DyAgCu4 (F-43m), -1% biaxial strain in the (111) plane by PBEsol => total magnetic moment per atom 0.8 μ_B/atom; vs experiment: unstrained DyAgCu4 (AuBe5 type, F-43m): saturation moment per atom = 1.47 μB (polycrystal, 4.2 K, extrapolated to infinite field, Faraday magnetization)